Calculations on an antimony atom occupying a sulfur lattice site (Sb_S) (site 2 of 3) in Hf₃Sn₂S₃Se₇ (P3m1, #156) (substituted fraction x = 1/9) with BEEF-vdW (remark: doubtful: it includes the strain energy of another functional's geometry) yield a ΔE_sub of 3.26 eV.

Calculations on a germanium atom occupying an indium lattice site (Ge_In) in InGa₅S₆ (P3m1, #156) (substituted fraction x = 1/4) with MACE-MPA-0+D3(BJ) (machine-learned potential) yield a ΔE_sub of 0.50 eV.

With mBEEF, we obtain for Fe substituting for Ga (site 5 of 5) in ScGa5Al2N8 (Cm) (1 in 10) (remark: doubtful: it includes the strain energy of another functional's geometry) a ΔE_sub of 1.61 eV.

With AM05, we obtain for a barium atom occupying a strontium lattice site (Ba_Sr) in SrIn₂SnO₆ (R3, #146) (substituted fraction x = 1/4) (remark: doubtful: it includes the strain energy of another functional's geometry) a ΔE_sub of 0.67 eV.

Calculations on a magnesium atom occupying a strontium lattice site (Mg_Sr) in SrPtPd₂As (C2/m, #12) (substituted fraction x = 1/6) with r2SCAN yield a ΔE_sub of 1.71 eV.

With r2SCAN, we obtain for a cadmium atom occupying a chromium lattice site (Cd_Cr) in A15 trichromium silicide (substituted fraction x = 1/24) a ΔE_sub of 3.96 eV.

Calculations on an indium atom occupying a scandium lattice site (In_Sc) in ScZrTe (P4/nmm, #129) (substituted fraction x = 1/8) with r²SCAN+SOC (remark: doubtful: it includes the strain energy of another functional's geometry) yield a ΔE_sub of 2.58 eV.

With PBEsol, we obtain for O substituting for C in Cr2GaC MAX phase (P63/mmc) (1 in 8) a ΔE_sub of -0.92 eV.